First-principles data

Ba2CaSnTe4 [P2/m, #10] | r2SCAN | heat of formation -1.6 eV per atom
AgAuSn8 [C222], +2% biaxial strain in the (100) plane | r2SCAN+SOC | mean atomic volume 26 Å³ per atom
Ca3Pt2Au [P4/mmm] | MACE-MPA-0 (machine-learned potential) | softest optical mode frequency at q = 0 (negative if unstable) 49.13 cm^-1
BaSr3ZnAu [Pmm2] | HSE06 (remark: doubtful: it relaxed to a cell whose proportions differ from the given one's by over 8%) | mean atomic volume 41 Å³ per atom
Cr2Pt3 [I4/mmm] | PBEsol | softest optical mode frequency at q = 0 (negative if unstable) 72.36 cm^-1
GaAlTe2 [Pnma, #62] | PBEsol | electron effective mass m* 0.25 m₀
MgAgPdZn [F-43m, #216] | HSE06 | DOS within ~0.2 eV of EF 0.273 states/eV per atom | average band velocity magnitude at EF 12.97 10⁵ m/s
InB3N4 [P-4m2] | PBEsol | calculated energy band gap 1.5 eV